Computed values

Compound  Case  Method  Remark  Result
amorphous In-Ga-O with In:Ga = 1:1  Ga atom (bonded to 4 O; to 5 O without the defect; 3.49 Å from the defect) at interstitial H (charge -1; as a hydroxyl; nearest metals Ga at 2.6 Å, In at 2.6 Å, In at 2.6 Å, Ga at 3.1 Å and In at 3.2 Å)  r²SCAN  not checked against measurements; a learned potential made the glass; it may ionize in a larger cell; metals trap two of the electrons, and in HSE06 such forms are almost never as stable as charge +1; includes a lasting rearrangement of the glass; without the cell's charged background, about 0.2 eV higher per unit of positive charge; with the core hole its sign may differ  Ga 1s binding energy shift without final-state effects, relative to the Ga average in the defect-free film 0.10 eV; initial-state chemical shift of the Ga 1s XPS binding energy from the same atom's defect-free value 0.07 eV
the reaction SiH2I2* → SiH2I* + I* on Co/Si-terminated CoSi(100) precovered with 3.4 CH2CHCH2 per nm²  1.17 nm² cell  harmonic transition-state theory on rev-vdW-DF2  this method missed its lab check on clean surfaces' barriers; the layer rearranges into a higher form than its reference, and a lower one may exist; the barrier may be too high, as the path starts above the reactants' lowest state  log10 of the reverse rate coefficient in s⁻¹ per surface site at 300 °C, for unit coverages of the reacting species -1.6
β-Ga2O3 (C2/m) with Tl on 1.67% of the Ga sites (6.3×10²⁰ cm⁻³)  periodic array of neutral dopants, site beside 6 O, at the undoped r2SCAN lattice, a competing form, moved to the site beside 4 O, site symmetry m  r²SCAN  not checked against measurements  energy relative to the preferred form with site symmetry m 0.26 eV; interatomic distance from Tl averaged over its first nearest neighbors (1NN) 2.082 Å; shortest nearest-neighbour bond length at the thallium atom 2.056 Å; maximum nearest-neighbor (NN) distance d_max of Tl 2.100 Å; off-site displacement of the thallium atom 0.04 Å
hydroxylated rutile SnO2(110) with 4.7 terminal OH and 4.7 μ-OH per nm²  reaction O-H* + SnMe4 → O-SnMe3* + CH4 (first ligand exchange), 1.29 nm² simulation cell  rev-vdW-DF2//r2SCAN+rVV10  r2SCAN+rVV10 missed its lab check on barriers; sensitive to the slab's thickness  activation barrier from the adsorbed state 1.19 eV; ΔETS with reactants at infinite separation as reference 0.82 eV; reverse activation barrier measured from the adsorbed final state 1.90 eV; max(Ej − Ei) over all states i and later states j of the reaction path, including the desorbed state 1.19 eV
amorphous InGaZnO4 with 6.9 OH/nm²  band of the O-H stretch of weakly hydrogen-bonded OH bonded to Ga (one mode per cell) at the reacting site before the step O-H* + AlMe3 → O-AlMe2* + CH4, slab model with a cell area of 1.2 nm²  GGA-PBEsol  one small patch, and a learned potential made the glass  average length of the bonds undergoing the stretching vibration 0.985 Å
Si vacancy with 4 added H atoms near the HfSiO4/Si(001) interface  3.1 Å deep in Si, interface 1, top HfSiO4/Si(001) interface  r²SCAN  one site in one model; shallow levels aren't counted  charge state stable for all Fermi levels in the Si band gap 0.00 e
alpha-germanium  substitutional Cu impurity (Cu(Ge)), at the measured lattice, charge 0, spin 1/2, about Cs symmetry, nucleus: Ge with 4 Ge at 2.44 to 2.45 Å, 3.96 Å from the atom with the most spin, mean of 2 alike  PBEsol on HSE06 geometries  probably depends on the cell's size; sensitive to the k-mesh  N↑ − N↓ in the atom's Voronoi cell 0.013 electrons
[Fe(C4H4O6)(OH)(H2O)4]- in aqueous media  octahedral, quintet, ligand bound by 1 carboxyl O, protonated at alcohol O ×2; ligand, in any protonation state: L-tartrate  ωB97M-V/SMD//B3LYP-D4 with 12 explicit outer waters  -  total outer-water charge (IAO) -0.28 e
amorphous InGaZnO_x (In/Ga/Zn molar ratio 1/2/1)  O atom (bonded to 1 In and 2 Zn; to 2 In and 2 Zn without the defect; 2.75 Å from the defect) at an O vacancy (charge +2; the missing O was bonded to 1 In, 1 Ga and 1 Zn; nearest metals Ga at 1.9 Å, Zn at 2.1 Å, In at 3.0 Å, In at 3.1 Å and In at 3.4 Å)  LAK on r2SCAN geometries  such values missed their lab check; a learned potential made the glass; the structure isn't a minimum in HSE06; includes a lasting rearrangement of the glass  oxygen-17 quadrupolar coupling C_Q 4.68 MHz
beta-molybdenum disilicide  Pd interstitial (Pd(i)), chemical potentials referenced to the elemental phases  r2SCAN with HSE06 band edges  an unsure finite-size correction; a lower state may be missing; not checked against measurements  formation energy with the Fermi level at midgap 4.31 eV; ground-state defect charge for EF − EV = Eg/2 0.00 e
NH3 on the θ-CuAl2(101) surface terminated by Al and Cu  -  rev-vdW-DF2  -  shortest adsorbate-to-substrate N–Al bond distance 2.07 Å; largest N-H bond length inside the adsorbate 1.04 Å
initially bare Al(110), then modified (added F: 1.1 per nm²)  recoil ejection of AlF from the surface, kick along the outward normal to the group AlF as a whole, which has 7 Al-Al bonds to the surface and whose Al lies 1.68 Å below the highest atom, 0.90 nm² cell at 0 K  r2SCAN molecular dynamics  not checked against measurements  estimated outward kinetic energy of the ejected AlF after a recoil of 2.492 eV 0.01 eV; estimated outward kinetic energy of the ejected AlF after a recoil of 2.629 eV 0.15 eV; estimated outward kinetic energy of the ejected AlF after a recoil of 3.498 eV 1.05 eV